Simulation summary

LuIrPt$_{2}$Si [P4mm, tetragonal]
functional: PBEsol
theoretical density: 15.34 g cm⁻³
energy relative to the most stable decomposition products: 160 meV atom⁻¹
N(E$_{F}$): 0.23 per eV per atom

NaAl3(N3)N3 [Pmn21]
functional: r2SCAN+rVV10
theoretical density: 2.80 g cm⁻³
energy relative to the most stable decomposition products: 137 meV atom⁻¹
cohesive energy per atom: 5.05 eV per atom

ScInSe$_{2}$ [R-3m, rhombohedral]
functional: HSE06
atomic volume: 26 Å³ per atom

Sr$_{2}$NiTaO$_{6}$ [I4/m, tetragonal]
functional: r2SCAN+U
theoretical density: 7.03 g cm⁻³
energy relative to the most stable decomposition products: 31 meV atom⁻¹
N(E$_{F}$): 0.09 per eV per atom

Ca$_{3}$Hf$_{2}$N$_{4}$ [P-3m1, trigonal]
functional: r2SCAN
formation energy from the elements: -1.6 eV per atom

ZnTa2O6 [Pbcn]
functional: MPB, on r2SCAN with the gap of HSE06
minimum center-to-center spacing of two waveguides at a wavelength of 532 nm: 771 nm

Tl$_{2}$Ti$_{2}$O$_{7}$ [P2$_{1}$/m, monoclinic]
functional: Meep, on r2SCAN with the gap of HSE06
wire grid polarizer contrast ratio at 248 nm: 46.6 dB
transmission of the wire grid at 248 nm: 39 %

rock-salt PbTe
functional: strained cells' levels (r2SCAN, without spin-orbit coupling)
CBM deformation potential E$_{def}$: 0.7 eV

Tl$_{2}$TiO$_{3}$ [Pnma, orthorhombic]
functional: r2SCAN+rVV10
atomic volume: 19 Å³ per atom

Y$_{3}$Ir$_{5}$Cu [P-3m1, trigonal]
functional: r2SCAN
atomic volume: 18 Å³ per atom

Ho3AsSeS [P63mc]
functional: r2SCAN+rVV10, from the optical spectrum
intraband plasma frequency: 3.12 eV

Ti$_{4}$N$_{3}$ [Cmmm, orthorhombic]
functional: r2SCAN
formation energy from the elements: -1.7 eV per atom

Y$_{2}$RuB$_{6}$ [Pbam, orthorhombic]
functional: r2SCAN
computed bandgap: 0.0 eV

Pb$_{7}$Sb$_{2}$F$_{20}$ [Imm2, orthorhombic]
functional: HSE06
computed E$_{g}$ (direct): 5.77 eV
computed band gap in the presence of spin-orbit coupling: 5.32 eV

ZnMn$_{2}$TaON$_{3}$ [Cm, monoclinic]
functional: HSE06
net spin moment: 0.0 Bohr magnetons per atom

Ni$_{2}$CrWO$_{8}$ [P2, monoclinic]
functional: r2SCAN
theoretical density: 6.69 g cm⁻³
energy relative to the most stable decomposition products: 84 meV atom⁻¹
cohesive energy per atom: 5.36 eV per atom

rock-salt GaN
functional: PBEsol, with the gap widened to HSE06's
ε$_{∞}$ (scissor-corrected to the HSE06 gap): 7.1
static dielectric constant with the band gap corrected to the HSE06 value: 54.1

Er$_{10}$Pb$_{4}$C$_{3}$ [I4/mmm, tetragonal]
functional: r2SCAN
remark: 4f moments left out
net spin moment: 0.0 Bohr magnetons per atom

MoO$_{3}$ [Pc, monoclinic], temperature: 900, bands: hse06, carriers: electrons, doping: 19
functional: r2SCAN's bands fitted to HSE06's (with spin-orbit coupling)
energy gap E$_{g}$ of the band structure used, at the HSE06+SOC level: 3.27 eV

NaC$_{3}$ [P-3m1, trigonal]
functional: r2SCAN+rVV10
theoretical density: 1.60 g cm⁻³
energy relative to the most stable decomposition products: 17 meV atom⁻¹
cohesive energy per atom: 6.05 eV per atom
N(E$_{F}$): 0.29 per eV per atom

FeNbO4 [P21/c]
functional: r2SCAN+U
theoretical density: 5.27 g cm⁻³
energy relative to the most stable decomposition products: 41 meV atom⁻¹

LaIn$_{14}$As [P4/mmm, tetragonal], wavelength: 532, thickness: 10
functional: r2SCAN+rVV10
lowest of the three principal plasma energies: 2.36 eV
E$_{p}$,mid/E$_{p}$,max of the three principal plasma energies: 1
reflectance (532 nm): 88 %
LSPR quality factor −ε′/ε″ (λ = 532 nm): 2.56
color coordinate L*: 95
CIE a*: 0.00

GeSi2As3 [C2/m]
functional: r2SCAN+rVV10
bulk elastic modulus: 33 GPa

Cu$_{2}$ZnI$_{4}$ [I-42m, tetragonal]
functional: r2SCAN+rVV10
atomic volume: 30 Å³ per atom